the reaction Ni(tmeda)Cl2* → Ni(tmeda)Cl* + Cl* on Ni/Si-terminated NiSi(111) precovered with 3.9 I per nm², 1.54 nm² cell, tmeda: tetramethylethylenediamine; harmonic transition-state theory on rev-vdW-DF2 (remark: this method missed its lab check on clean surfaces' barriers; any barrier to entering the layer is left out; may be too fast, as any rise to the separated fragments isn't counted); log10 of the reaction probability per collision from the gas (300 °C, if the layer doesn't block it): 0.0
bare ZnO(10-10) in the wurtzite structure, ordered monolayer of the alcohol C4H10O (R-OH → RO* + H*, R = butyl, H* on a surface anion), 3.98 molecules/nm², 2 per cell; BEEF-vdW on rev-vdW-DF2 geometries (remark: this kind of calculation missed its lab check; such changes were mostly too negative; protons moved, so the layer isn't quite the equation's product); change in work function on coating (the step in the vacuum level, with no band bending): -0.92 eV
PtAl2 in Fm-3m, No. 225, vacancy-mediated migration of Ag, Al sublattice, paired with V_Al, rich limits at the elemental references or the onset of spontaneous vacancy formation, other compounds not considered; PBEsol on r2SCAN geometries (remark: the same calculation in r2SCAN missed its lab check; diffusion in real samples may be far faster); activation energy of diffusion with equilibrium vacancies (Pt-rich): 2.09 eV; activation energy of diffusion with equilibrium vacancies (Al-rich): 3.39 eV
rutile SnO2 in P42/mnm, N on O's site, net spin 1 μB at charge 0 and 0 μB at charge -1; HISS; mass-weighted displacement ΔQ between the charge states (0/-1): 2.42 amu^½ Å; largest displacement of an atom between the charge states (0/-1): 0.13 Å
baddeleyite (ZrO2), complex of an Al dopant on a Zr site and a Cl dopant on an O site, charge -1, spin 1/2, on the O site with 3 Zr at a mean 2.09 Å, about C1 symmetry, nucleus: Zr with 7 O at 2.03 to 2.33 Å, 3.96 Å from the atom with the most spin; DD-PBE0 on HSE06 geometries (remark: not checked against measurements); quadrupole coupling eQVzz/h of ⁹¹Zr: -31.9 MHz
amorphous gallium zinc oxide with an atomic Ga:Zn ratio of 2:1, Ga atom (bonded to 4 O at 1.83 to 1.87 Å), quenched sample no. 7, free of defects; HSE06 on r2SCAN geometries (remark: such values missed their lab check; a learned potential made the glass); quadrupole coupling C_Q of ⁷¹Ga: -13.6 MHz
GaAl7N8 in Cm, Mn on Al's site, an ordered alloy, on the 4b site with 4 N neighbours at a mean 1.89 Å; HSE (remark: this method missed its lab check on levels); zero phonon line (electron capture at charge 0): 2.97 eV; relaxation energy (electron capture at charge 0): 0.84 eV; mean phonon energy (electron capture at charge 0): 86 meV; lower bound on the Huang Rhys factor (electron capture at charge 0): 9.8; classical barrier to nonradiative capture (electron capture at charge 0): 1.35 eV; emission peak if radiative (electron capture at charge 0): 2.13 eV
ZrSiO4 in I4_1/amd, No. 141, complex of a La dopant on a Zr site and a N dopant on an O site, charge 0, spin 1, about Cs symmetry, nucleus: Zr with 7 O at 2.05 to 2.30 Å and 1 N at 2.29 Å, 2.29 Å from the atom with the most spin; r2SCAN on HSE06 geometries (remark: the ground state is unsure; the isotropic part is numerically unsure by about 3 MHz; the isotropic part lacks core polarization; in a test radical the isotropic part was over 25% off the all-electron value); isotropic ⁹¹Zr hyperfine coupling a: 10.3 MHz